First-principles data

formula	space group	functional	remark	bulk modulus K [GPa]
SnGe5Se3TeS2	Cm	PET-OMat-S (machine-learned potential)	-	31
Zr3GeO8	P-43m	PBEsol	-	233
Cd3Zn3S2Te4	Pm	PET-OMAD-S (machine-learned potential)	-	49
NiPdAuZn3	I4/mmm	r²SCAN	-	154
Sr3Cu2O5 (strontium copper oxide)	Immm	PBEsol	-	113
Rh2Zn4GeSi	P-6m2	PET-OMat-S (machine-learned potential)	-	125
LuNiIn2 intermetallic	Cmcm	MACE-MPA-0 (machine-learned potential)	-	78
Ta2PdS6 (tantalum palladium sulfide)	C2/m	rVV10	-	48
FeGa4In intermetallic	I4/mcm	PET-OMat-S (machine-learned potential)	-	76
Ta4WC5 (tantalum tungsten carbide)	C2/m	MACE-MPA-0 (machine-learned potential)	-	388
MgLa2FeSe3S3	R3	MACE-MPA-0 (machine-learned potential)	-	54
HfZr2TiSi8 (hafnium zirconium titanium silicide)	Amm2	PBEsol	-	137
Hf3Nb3Pd4Al6 intermetallic	Amm2	PET-OMAD-S (machine-learned potential)	-	143
CsLiTeBr2Cl4	C2	PBEsol	-	13
TiNi3Zn2 intermetallic	P-3m1	PBEsol	-	176
Rb2Cd2OSeS	P-1	MACE-MPA-0 (machine-learned potential)	-	22
VFe4AlSi2 (vanadium iron aluminum silicide)	R-3m	PET-OMat-S (machine-learned potential)	-	233
NaHgF3 (sodium mercury fluoride)	R3c	PET-MAD-S 1.6 (machine-learned potential)	-	42
Rb2AgBr3Cl	Amm2	PET-OMat-S (machine-learned potential)	-	9
NbMoSn4 intermetallic	I4/mcm	HSE06	-	121
YScIn2N4 (yttrium scandium indium nitride)	I-4m2	PBEsol	-	179
Y2NiN2	I4/mmm	PBEsol	-	155
Mn5Ge (manganese germanide)	Cmmm	PBEsol	doubtful	210
Sc4TlIn3Se8 (scandium thallium indium selenide)	R-3m	MACE-MPA-0 (machine-learned potential)	-	36
BaIrRhCu intermetallic	R3m	PBEsol	-	90
GaIn4BP6	Cm	PET-MAD-S 1.6+D3(BJ) (machine-learned potential)	-	78
Li2PbGeCl6	R3	PBEsol	-	19
GaGe3C3N	Pm	r²SCAN	-	190
Nb4Mn4Ru4AlGa3	P-43m	MACE-MPA-0 (machine-learned potential)	-	212
Cd2HgO3 (cadmium mercury oxide)	Imm2	LDA	-	111
Ba2PbPdO4 (barium lead palladium oxide)	I4/mmm	MACE-MPA-0 (machine-learned potential)	-	76
Cs2ZnCdAs2 (cesium zinc cadmium arsenide)	P-4m2	PBEsol	-	20